DFT results

Formula  Symmetry  Case  Theory  Remark  Surface energy [J/m^2]
Zn$_2$Ga$_2$O$_5$  R3m  (10$\bar{1}$1) surface  r2SCAN  -  1.24
CaCu$_2$O$_4$  I4$_1$/a  (101) surface  r2SCAN  may be polar  1.60
Cu2CdSiTe2S2  C2  (100) surface  r2SCAN  may be polar  0.77
IrIn  C2/m  (11-1) surface  r2SCAN  -  1.37
Ca$_2$Ga$_2$O$_5$  Ima2  (211) surface  r2SCAN+rVV10  -  1.58
HfNb$_3$Al$_2$C$_2$  P6$_3$/mmc  (10$\bar{1}$1) surface  r2SCAN  -  2.41
V$_2$IrB$_2$  Pnnm  (210) surface  r2SCAN  -  3.30
Sr$_{16}$LuRh$_7$Ta$_8$O$_{48}$  I4/m  (001) surface  r2SCAN  -  1.36
NbRhGe  Pnma  (112) surface  r2SCAN+rVV10  -  2.34
NiIrO$_4$  P2/c  (110) surface  r2SCAN  -  1.07
Sr$_8$Cr$_7$MoO$_{32}$  P1  ($\bar{1}$11) surface, NSP calculation  r2SCAN  -  0.37
Hf2Al4C5  R-3m  (0001) surface  PBEsol  -  1.19
Ni9O10  P-1  (10-3) surface  r2SCAN  -  1.01
LuAuGe  P6$_3$mc  (0001) surface  r2SCAN  -  1.40
MnRhBi$_3$  Cmmm  (010) surface  r2SCAN  -  0.11
A15 V3As  Pm-3n  (321) surface  r2SCAN  -  2.43